First-principles data

The (001) surface of VSnS4 (space group P21/c) (6.2 Å film) was studied in PET-OMat-S (machine-learned potential), where its surface energy equals 0.14 J/m2. The (010) surface of Cd4ZnSe2Te3 (space group Imm2) (4.4 Å film) was studied in MACE-MPA-0 (machine-learned potential), where its surface energy equals 0.17 J/m2. the YNiAl3(010) surface (space group #62) (6.0 Å thick film) was studied in DFT (LDA) (remark: doubtful: it includes the strain energy of another functional's geometry), where its surface energy equals 1.77 J/m2. Within r²SCAN-L, the stannous sulfide(001) surface (space group #129) (11.8 Å thick film) is found to have a surface energy of 0.06 J/m2. Within DFT-PBEsol, the (010) surface of CuBiO2 (space group C2/m) (9.0 Å film) is found to have a surface energy of 0.39 J/m2. Within DFT-PBEsol, the V3W3Ge2(10-10) surface (space group #155) (3.9 Å thick film) is found to have a surface energy of 2.71 J/m2. The (100) surface of SrInP (space group P4/nmm) (8.6 Å film) was studied in DFT-PBEsol, where its surface energy equals 0.77 J/m2. Within DFT-PBEsol, the Sc4Pd2AuGa(10-10) surface (space group #166) (6.7 Å thick film) is found to have a surface energy of 1.48 J/m2. Within PET-OMat-S (machine-learned potential), the Nb2Si(101) surface (space group #140) (5.9 Å thick film) is found to have a surface energy of 2.30 J/m2. Within DFT-PBEsol, the In3Ga2P2Sb3(11-20) surface (space group #160) (4.3 Å thick film) is found to have a surface energy of 0.37 J/m2. Within DFT-PBEsol, the VMo2(001) surface (space group #139) (18.4 Å thick film) is found to have a surface energy of 3.90 J/m2. The (11-20) surface of CdHg2Zn2S5 (space group R3m) (8.0 Å film) was studied in DFT (r2SCAN), where its surface energy equals 0.30 J/m2. The (100) surface of TiNi2Al5 (space group I4/mmm) (5.9 Å film) was studied in MEAM (force field), where its surface energy equals 1.47 J/m2. the YCo2Si2(100) surface (space group #139) (3.8 Å thick film) was studied in DFT (r2SCAN), where its surface energy equals 2.28 J/m2. Within DFT-PBEsol, the SrPtO3(10-11) surface (space group #148) (9.2 Å thick film) is found to have a surface energy of 1.04 J/m2. the Pd5Au2Zn2(001) surface (space group #12) (11.3 Å thick film) was studied in DFT-PBEsol, where its surface energy equals 1.60 J/m2. Within hybrid DFT (HSE06), the YbHgSn(11-20) surface (space group #186) (4.8 Å thick film) (remark: doubtful: it includes the strain energy of another functional's geometry) is found to have a surface energy of 0.83 J/m2. The (100) surface of ScPd2Cu (space group I4/mmm) (8.0 Å film) was studied in DFT-PBEsol, where its surface energy equals 1.83 J/m2. Within hybrid DFT (HSE06), the Zr2Co2Au(100) surface (space group #127) (10.3 Å thick film) (remark: doubtful: it includes the strain energy of another functional's geometry) is found to have a surface energy of 2.06 J/m2. the MgCd4O5(110) surface (space group #139) (9.3 Å thick film) was studied in MACE-MPA-0 (machine-learned potential), where its surface energy equals 0.46 J/m2. the Au4Cu4Ge(001) surface (space group #139) (5.7 Å thick film) was studied in r²SCAN+SOC (remark: doubtful: it includes the strain energy of another functional's geometry), where its surface energy equals 1.11 J/m2. Within HSE12+SOC, the (10-10) surface of Ba2MgF6 (space group P-3m1) (19.9 Å film) (remark: doubtful: it includes the strain energy of another functional's geometry) is found to have a surface energy of 0.61 J/m2. the La2ScInO6(010) surface (space group #14) (5.7 Å thick film) was studied in MACE-MPA-0 (machine-learned potential) (remark: doubtful), where its surface energy equals 1.02 J/m2. The (11-20) surface of TiNb3C2As2 (space group P3m1) (4.9 Å film) was studied in DFT (r2SCAN), where its surface energy equals 2.28 J/m2.